Simulation summary

- Mg$_{2}$Hf$_{2}$Ti in #139: PBEsol+DMFT largest long-lived d-shell local moment in the paramagnetic state 0.048 μ_B, maximum equal-time d-shell moment 1.625 μ_B
- Ca$_{2}$MnSbO$_{6}$ in #12, neutral vacancy on the Sb sublattice (V$_{Sb}$), periodic cell with 40 atoms: PBEsol+DMFT (remark: not the ground state) largest long-lived d-shell local moment in the paramagnetic state 2.986 μ_B, maximum equal-time d-shell moment 3.189 μ_B
- BaMnAs$_{2}$O$_{8}$(100) surface in #12, film 4.0 angstroms in thickness: PBEsol+DMFT (remark: not the ground state) largest long-lived d-shell local moment in the paramagnetic state 1.149 μ_B, maximum equal-time d-shell moment 1.970 μ_B
- CrZn$_{6}$ in #139, Zn-site Al (Al$_{Zn}$) (site 1 of 2), on 1 of 24 sublattice sites: PBEsol+DMFT largest long-lived d-shell local moment in the paramagnetic state 0.888 μ_B, maximum equal-time d-shell moment 2.190 μ_B
- Ca$_{2}$RuH$_{6}$ in #225: PBEsol+DMFT largest long-lived d-shell local moment in the paramagnetic state 0.014 μ_B, maximum equal-time d-shell moment 1.193 μ_B
- Hf$_{6}$MnP$_{2}$ in #189: PBEsol+DMFT largest long-lived d-shell local moment in the paramagnetic state 0.524 μ_B, maximum equal-time d-shell moment 1.975 μ_B, mass enhancement m*/m 1.145
- Fe$_{2}$NiSn$_{3}$ in #65: PBEsol+DMFT largest long-lived d-shell local moment in the paramagnetic state 1.102 μ_B, maximum equal-time d-shell moment 1.977 μ_B, mass enhancement m*/m 2.789
- Na2MnSnBr6 in R3, neutral Br-on-Sn antisite, 40-atom cell: PBEsol+DMFT largest long-lived d-shell local moment in the paramagnetic state 4.854 μ_B, maximum equal-time d-shell moment 4.869 μ_B
- NbMo$_{3}$Se$_{4}$Te$_{4}$ in #156: PBEsol+DMFT largest long-lived d-shell local moment in the paramagnetic state 0.291 μ_B, maximum equal-time d-shell moment 1.799 μ_B
- Mn3P in Cmcm, (001) surface, 3.4 Å film: PBEsol+DMFT (remark: not the ground state) largest long-lived d-shell local moment in the paramagnetic state 3.831 μ_B, maximum equal-time d-shell moment 3.921 μ_B
- Fe3Co4Pd3 in P3m1, Cu substituting for Pd (site 3 of 3), 11.1% Cu: PBEsol+DMFT largest long-lived d-shell local moment in the paramagnetic state 2.113 μ_B, maximum equal-time d-shell moment 2.562 μ_B
- NiPtBi$_{2}$O$_{8}$ in #10: PBEsol+DMFT largest long-lived d-shell local moment in the paramagnetic state 1.754 μ_B, maximum equal-time d-shell moment 1.834 μ_B